HSE06 gives Pd$_6$Bi$_4$O$_{19}$ (No. 197) a calculated band gap including spin-orbit coupling of 0.00 eV.